DFT results

We ran DFT-r2SCAN on SnCl2F2 [P2/c] and found that its principal component of the electric field gradient at the chlorine nucleus is 26.03 10²¹ V/m², its field-gradient asymmetry (V_xx − V_yy)/V_zz at the Cl nucleus is 0.07, its ³⁵Cl NQR frequency is 25.73 MHz and its ³⁵Cl nuclear quadrupole coupling constant is 51.42 MHz.
When CF5Cl [R3m, No. 160] is calculated with DFT-r2SCAN, the principal component of the electric field gradient at the chlorine nucleus is 74.83 10²¹ V/m², the field-gradient asymmetry (V_xx − V_yy)/V_zz at the Cl nucleus is 0.00, the ³⁵Cl NQR frequency is 73.91 MHz and the ³⁵Cl nuclear quadrupole coupling constant is 147.82 MHz.
When CeCl2F6 [C2/m, No. 12] is calculated with r²SCAN+rVV10, the principal component of the electric field gradient at the chlorine nucleus is 79.85 10²¹ V/m², the field-gradient asymmetry (V_xx − V_yy)/V_zz at the Cl nucleus is 0.04, the ³⁵Cl NQR frequency is 78.89 MHz and the ³⁵Cl nuclear quadrupole coupling constant is 157.75 MHz.